Computed values

compound & space group & case & functional & remark & conduction band minimum below the vacuum level [eV] & lab value \\
\hline
GaAlO$_3$ & R$\bar{3}$, No. 148 & (10$\bar{1}$1)-oriented surface, 8.1 Å film & PBE0@PBE & - & 3.7 & - \\
HfSSe & P3m1, No. 156 & nanosheet, 1 layer & HSE06@PBE & - & 4.7 & - \\
wurtzite boron nitride & - & (10$\bar{1}$0)-oriented surface, 4.4 Å film & DFT (LDA) & - & 1.6 & BN (cubic, F-43m): electron affinity -0.3 eV \\
TaNbAsP & Imm2, No. 44 & (010)-oriented surface, 3.4 Å film & PW91 & - & 4.8 & - \\
K$_2$HgO$_2$ & I4/mmm, No. 139 & (110)-oriented surface, 8.3 Å film & DFT (LDA) & - & 2.3 & - \\
B4 magnesium selenide & - & (10$\bar{1}$0)-oriented surface, 14.6 Å film & RPBE+D3 & - & 3.5 & - \\
Sn3TeSSe4 & - & nanosheet & SCAN & doubtful & 5.2 & - \\
chalcopyrite MgSnAs$_2$ & - & (110)-oriented surface, 8.6 Å film & HSE06@PBE & - & 4.0 & - \\
wurtzite HgSe & P63mc & (11-20) surface, 6.5 Å film & DFT-PBEsol & - & 4.5 & - \\
Y$_2$Te$_2$S & - & point defect $\mathrm{S_{Te}}^{0}$ in a sheet, 35-atom cell & HSE06@PBE & - & 4.6 & - \\
MgZnO$_2$ & P3m1, No. 156 & (11$\bar{2}$0)-oriented surface, 8.2 Å film & DFT-PBE & - & 3.7 & - \\
GaAlN$_2$ & R3m, No. 160 & (11$\bar{2}$0)-oriented surface, 6.3 Å film & DFT-PBEsol & - & 3.8 & - \\